Calculated properties

With r²SCAN+D4, we obtain for Al8P7As (R3m) a hole mass (harmonic mean over directions) of 0.436 m_e. With rVV10, we obtain for Au4S4I3Br (P1) (remark: doubtful: it relaxed to a cell whose proportions differ from the given one's by over 8%) a hole mass (harmonic mean over directions) of 1.200 m_e, a shear modulus (Hill average) of 12.27 GPa, a Young's modulus (Hill average) of 31.76 GPa, a highest zone-centre vibration of the computed cell of 368.1 cm⁻¹, an energy of mixing from AuSBr and AuSI in the P-1 structure of 0.548 meV/atom and a Poisson's ratio (Hill average) of 0.294. Calculations on Pt$_2$Si$_2$S$_3$O$_3$ (#8) with HSE06 yield a hole mass (harmonic mean over directions) of 0.968 m_e. With PBEsol, we obtain for AgBO2 (C2/m) a hole mass (harmonic mean over directions) of 1.954 m_e. With PBEsol, we obtain for AgAlSeS (#9) a hole mass (harmonic mean over directions) of 0.447 m_e, a shear modulus (Hill average) of 19.47 GPa, a Young's modulus (Hill average) of 53.13 GPa, a highest zone-centre vibration of the computed cell of 425.7 cm⁻¹, a Poisson's ratio (Hill average) of 0.365 and a longitudinal speed of sound in a polycrystal of 4.464 km/s. With r²SCAN, we obtain for InAsO$_4$ (#65) a hole mass (harmonic mean over directions) of 1.516 m_e. Calculations on RbAlO$_2$ (#122) with revTPSS yield a hole mass (harmonic mean over directions) of 1.804 m_e. Calculations on HgBe4SSe4 (R3m) with PBEsol yield a hole mass (harmonic mean over directions) of 0.421 m_e. With r²SCAN+SOC, we obtain for NaAuHPS$_4$ (#1) a hole mass (harmonic mean over directions) of 2.037 m_e. Calculations on LiZrRuP (#216) with SCAN+rVV10 yield a hole mass (harmonic mean over directions) of 0.625 m_e. Calculations on BaSrCaAs$_2$ (#36) with PBEsol yield a hole mass (harmonic mean over directions) of 0.519 m_e, a shear modulus (Hill average) of 17.67 GPa, a Young's modulus (Hill average) of 44.82 GPa, a Poisson's ratio (Hill average) of 0.268 and a longitudinal speed of sound in a polycrystal of 3.631 km/s. With rev-vdW-DF2, we obtain for HfZr$_2$S$_5$Se (#156) a hole mass (harmonic mean over directions) of 0.298 m_e. Calculations on CsMg4P2As (P4/mmm) with optB88-vdW yield a hole mass (harmonic mean over directions) of 0.646 m_e. Calculations on rock-salt LiCl with GLLB-SC yield a hole mass (harmonic mean over directions) of 1.270 m_e. With PBEsol, we obtain for half-Heusler TiIrAs a hole mass (harmonic mean over directions) of 0.419 m_e, a shear modulus (Hill average) of 66.32 GPa, a Young's modulus (Hill average) of 177.9 GPa, an elastic constant C11 of 251.4 GPa and an elastic constant C12 of 154.1 GPa. With AM05+U, we obtain for Cu2 La1 O2 Sc1 Te2 (P4mm) (remark: doubtful) a hole mass (harmonic mean over directions) of 0.365 m_e. With rVV10, we obtain for BaPdTe (#216) a hole mass (harmonic mean over directions) of 0.146 m_e. Calculations on Cu$_2$SnO$_2$ (#15) with r²SCAN yield a hole mass (harmonic mean over directions) of 0.949 m_e. With rVV10, we obtain for LiZnAs (R-3m) a hole mass (harmonic mean over directions) of 0.145 m_e. With LMBJ, we obtain for Ba$_2$AlTaO$_6$ (#225) (remark: doubtful) a hole mass (harmonic mean over directions) of 1.415 m_e. Calculations on Tl3In2Cl2Br3 (Cm) with PBEsol (remark: doubtful) yield a hole mass (harmonic mean over directions) of 0.345 m_e. With r²SCAN+D3(BJ), we obtain for Mg$_2$ZnN$_2$ (#12) (remark: doubtful) a hole mass (harmonic mean over directions) of 1.377 m_e. With r²SCAN, we obtain for Cs$_2$PtF$_4$Cl$_2$ (#139) a hole mass (harmonic mean over directions) of 2.520 m_e. With AM05, we obtain for CsPbSb (#186) a hole mass (harmonic mean over directions) of 0.341 m_e.